Simulation summary

rev-vdW-DF2//r2SCAN+rVV10 gives hydroxylated MgO(111), with 13.1 bridging OH per nm², after replacing 9.8 OH per nm² by Cl (0.92 nm² cell) (remark: a rebuilt layer, which a real surface needn't reach; this coverage is unstable against its neighbours, or a lower structure was missed) a vacuum-level shift ΔE_vac from the unmodified surface, with the slab-interior potential as reference of 4.12 eV.
rev-vdW-DF2//r2SCAN+rVV10 predicts that HF/hydroxylated m-ZrO2(-111), θ(HF) = 6.0 nm⁻², bridging OH before adsorption 4.5 nm⁻² (simulation cell with a 1.33 nm² cross-section parallel to the surface) (remark: a rebuilt layer, which a real surface needn't reach) has a vacuum-level shift ΔE_vac from the unmodified surface, with the slab-interior potential as reference of 0.20 eV.
r2SCAN+rVV10 predicts that monolayer MoS2 with 1.4 × 10¹⁴ cm⁻² of its sulfur atoms replaced by chlorine (simulation cell with a 1.40 nm² cross-section parallel to the surface) has a vacuum-level shift ΔE_vac from the unmodified surface, with the slab-interior potential as reference of -0.09 eV.
RPBE//r2SCAN+rVV10 predicts that a rearranged form of amorphous Si3N4 with NH2 and NH, after adsorbing 0.9 HCl per nm² (1.16 nm² cell) (remark: a rebuilt layer, which a real surface needn't reach; one patch of a glass that a learned potential made) has a vacuum-level shift ΔE_vac from the unmodified surface, with the slab-interior potential as reference of -0.01 eV.